First-principles data

PBE run on Cr4GaCuS8 [#216], [111] axis strained uniaxially by -1% finished: magnetic moment = 0.85 μB/atom
LDA run on PtVSe2Te2 [#156] finished: magnetic moment = 0.23 μB/atom